Calculated properties

Sr4Sn3O10 (space group I4/mmm)
functional: r²SCAN
formation energy: -2.56 eV per atom

Sr8SnPbO12 (space group R-3), +2% uniaxial strain along [11-20], other dimensions held
functional: r²SCAN
median energy of the optical transitions: 8.542 eV
energy relative to the unstrained cell: 2.364 meV/atom
uniaxial stress, positive in tension: 2.630 GPa